{"compound": "Ga1 N3 Sc4", "space_group": "P6₃/mmc", "method": "HSE06", "calculated energy gap [eV]": 0.00}
{"compound": "O6 Pa1 V3", "space_group": "R3", "method": "r2SCAN+U", "calculated energy gap [eV]": 0.63}